DFT results

We ran HISS on a sheet of CdI2-type SiS2 (P-3m1) (2 layers) and found that its valence band maximum below the vacuum level is 7.4 eV. We ran DFT (LDA) on the (001) facet of TeSe (P212121, No. 19) (16.8 Å film) and found that its valence band maximum below the vacuum level is 4.8 eV. We ran hybrid DFT (HSE06) on the (100) surface of GaAl2As3 (Pmn21) (6.0 Å film) and found that its valence band maximum below the vacuum level is 5.7 eV. When the (100) facet of Al6PAs5 (C2, No. 5) (6.0 Å film) is calculated with TASK, the valence band maximum below the vacuum level is 5.8 eV. We ran DFT (LDA) on the (100) facet of Cd5S3Te2 (Imm2, No. 44) (8.6 Å film) and found that its valence band maximum below the vacuum level is 5.8 eV. When the (010) surface of Ag2GeSSe2 (Cmc21) (10.7 Å film) is calculated with DFT (r2SCAN), the valence band maximum below the vacuum level is 5.6 eV. We ran hybrid DFT (HSE06) on the (11-20) facet of B5SbAs4 (R3m, No. 160) (3.4 Å film) and found that its valence band maximum below the vacuum level is 5.8 eV. When the (11-20) facet of NaLuPo2 (R-3m, No. 166) (6.6 Å film) is calculated with DFT (r2SCAN), the valence band maximum below the vacuum level is 4.3 eV.